Simulation summary

(111)-stacked superlattice of perovskite-structured SrTiO₃ and CaHfO₃, 3/1 SL, zero-stress cell, space group 146 (R3), pseudocubic frame, a ≤ b ≤ c by r2SCAN+rVV10 (remark: this method missed its lab check; the cell is polar, so this may be a frozen ferroelectric's response; omits the quantum motion that keeps real SrTiO3 non-polar) → soft-mode share of the ionic permittivity along a 0.41, soft-mode share of the ionic permittivity along b 0.41